{"compound": "bixbyite indium sesquioxide", "system": "Hg substituting for In, charge 0, spin 1/2, on the In site with 6 O at a mean 2.19 Å, about C2 symmetry, nucleus: In with 6 O at 2.11 to 2.22 Å, 4.17 Å from the atom with the most spin, mean of 2 alike", "method": "PBEsol on HSE06 geometries", "remark": "the isotropic part lacks core polarization", "isotropic hyperfine coupling constant a_iso for ¹¹⁵In [MHz]": -22.2, "b(¹¹⁵In) (A∥ = a + 2b) [MHz]": -0.29}